DFT results

K8Na3Tl13 [R-3m], (01-12) surface, ending in half a plane of Na over K
functional: r²SCAN
work function: 2.3 eV

Ir2SrBa3O9 (010) surface [C2/c], Ba (out of BaO) termination above 2 Sr, O (out of BaO) and 4 O
functional: r²SCAN
work function: 1.1 eV